Calculated properties

reduced-density amorphous InGaZnO4 (ρ = 5.24 g cm⁻³), O atom (bonded to 2 In, 1 Ga and 1 Zn; to 1 In, 1 Ga and 1 Zn without the defect; 3.41 Å from the defect) at an O vacancy (charge 0; the missing O was bonded to 2 Ga and 1 Zn; nearest metals Zn at 1.4 Å, Ga at 1.7 Å, Ga at 2.8 Å, Ga at 3.6 Å and In at 3.7 Å) by HSE06 on r2SCAN geometries (remark: such values missed their lab check; a learned potential made the glass) → quadrupole coupling C_Q of ¹⁷O 2.12 MHz